DFT results

Np2Pd2In (P4/mbm), (100) surface, 7.5 Å film | MGGAC (remark: not the ground state) | E_vac − EF 3.18 eV